Compound, Space group, Functional, Result
SiCN2, Pmn21, HSE06, average distance from Si to its 4 nearest neighbors 1.745 Å
CoCu2SiO5, C2/m, r2SCAN, average distance from Si to its 4 nearest neighbors 1.639 Å
PtNi3La2Si2Ge2, I2_12_12_1, r2SCAN, average distance from Si to its 4 nearest neighbors 2.403 Å
SnSi5N8, Pm, HSE06, average distance from Si to its 4 nearest neighbors 1.750 Å; average distance from Sn to its 4 nearest neighbors 1.956 Å
Zn2SiGeAs4, Ama2, r2SCAN, average distance from Si to its 4 nearest neighbors 2.378 Å